1. CoNi2Cu2Al5 (P4mm), Pb substituting for Al (next to 6 Al, 4 Co and 4 Cu), 1 in 20: DFT-r2SCAN DOS near EF (about ±0.4 eV) 0.302 states/eV per atom, spin polarisation near the Fermi level -3.04 %, largest local spin magnetic moment μ_spin 0.879 Bohr magnetons
2. HfTiCu (P4/mmm, no. 123): DFT-PBEsol DOS near EF (about ±0.4 eV) 0.719 states/eV per atom
3. Nb₃MoCoNiCu₂ (Pmm2, no. 25): DFT-PBEsol DOS near EF (about ±0.4 eV) 0.978 states/eV per atom, spin polarisation near the Fermi level -0.69 %, largest local spin magnetic moment μ_spin 0.206 Bohr magnetons, mixing energy relative to Nb₃MoCo₂Cu₂ and Nb₃MoNi₂Cu₂ in the P4mm structure 0.341 meV/atom
4. SrAuSbSe3 (P21/m), Na substituting for Sr, 1 in 4: DFT-PBEsol DOS near EF (about ±0.4 eV) 0.179 states/eV per atom
5. Cu2SnTe3 (Imm2), Pb substituting for Cu, 1 in 10: DFT-HSE06 DOS near EF (about ±0.4 eV) 0.184 states/eV per atom
6. SrFe₂NAs (Cmcm, no. 63): DFT-r2SCAN DOS near EF (about ±0.4 eV) 0.711 states/eV per atom
7. Mn₂FeCo (Pmm2, no. 25): GAM DOS near EF (about ±0.4 eV) 1.311 states/eV per atom
8. Ca₃Zn (Cmcm, no. 63), neutral Zn interstitial (Znᵢ), 24-site supercell: DFT-PBEsol DOS near EF (about ±0.4 eV) 1.015 states/eV per atom
9. Zr₄Ni₇Ge₆ (Im3̄m, no. 229), neutral vacancy on the Zr sublattice (V_Zr), 34-site supercell: DFT-PBEsol DOS near EF (about ±0.4 eV) 0.700 states/eV per atom
10. Ba3In2As4 (C2/m), Cd substituting for In, 1 in 6: DFT-PBEsol DOS near EF (about ±0.4 eV) 0.304 states/eV per atom
11. Mg₄IrRh₃ (R3̄m, no. 166), Al replacing Mg (Al_Mg) (next to 3 Ir and 5 Rh), substitution level 1/16: DFT-HSE06 DOS near EF (about ±0.4 eV) 0.355 states/eV per atom
12. Ca₃PtZn₈ (R3̄m, no. 166), neutral vacancy on the Ca sublattice (V_Ca) (20-fold site), 48-site supercell: DFT-HSE06 DOS near EF (about ±0.4 eV) 0.367 states/eV per atom